PET-MAD-S 1.6 (machine-learned potential) gives AlTlP2 [I-42d] a ΔEf of -0.29 eV atom⁻¹.